Simulation summary

When BaSrCd4N4 (C2/m) is calculated with DFT (LDA) (remark: doubtful: it includes the strain energy of another functional's geometry), the mixing enthalpy with respect to P-3m1 SrCd2N2 and P-3m1 BaCd2N2 is 10.17 meV atom⁻¹.